Simulation summary

LDA predicts that P substituting for As in ZnIn2SnAs4 (I-42m) (1 in 16) (remark: doubtful: it includes the strain energy of another functional's geometry) has a substitution energy of -0.01 eV. MS-B86bl gives a substitutional As impurity at the O site (As_O) (site 2 of 3) in O₅PW (C2/c) (1 of 20 replaced) a density of states within about 0.4 eV of the Fermi level of 0.361 states/eV per atom. HSE06 gives C₃Si₂Ti (Cm) a calculated widest gap near the Fermi level of 2.385 eV and a calculated gap between filled and empty levels of 2.385 eV. r2SCAN+SOC gives the Nb₈Ta (100) surface (I4/mmm) (slab thickness = 9.8 Å) a work function of 3.56 eV. HSE06 predicts that Au₈In₃La₃ (P1̄) has a density of states within about 0.4 eV of the Fermi level of 0.424 states/eV per atom. DD-r2SCANH predicts that a substitutional As impurity at the Se site (As_Se) (next to 3 Hf) in Hf₂PtS₄Se₂ (P3m1) (doped with 12.5% arsenic) (remark: doubtful) has a net spin moment of the cell of 0.000 μB and a largest spin moment on one atom of 0.000 μB. LDA gives the CGeSi₂ (010) surface (C2/m) (slab thickness = 3.5 Å) a density of states within about 0.2 eV of the Fermi level of 0.063 states/eV per atom. HSE06 predicts that SnHgS2 (R-3m) has a formation energy of -0.30 eV per atom.